Computed values

When an added Ni atom in a-Nb2O5 (total cell charge +1, mean over cells of the lowest-energy site) is calculated with r²SCAN (remark: a learned potential made the glass; charge or spin leaves the guest in some cells), the Ni Bader charge is 1.14 e and the net magnetic moment (spin) is 2 μB.